Computed values

formula & case & functional & remark & E$_t$ − E$_v$ (0/-1), 4H-SiC [eV] \\
\hline
C dangling bond back-bonded to three Si atoms near the interface of SiO$_2$ on the polar faces of 4H-SiC (model 3) & 0.9 Å deep in 4H-SiC, interface 2, C-face (000$\bar{1}$) 4H-SiC/SiO$_2$ & r2SCAN meta-GGA & one site in one model; the same calculation in HSE06 failed its lab check & 1.32 \\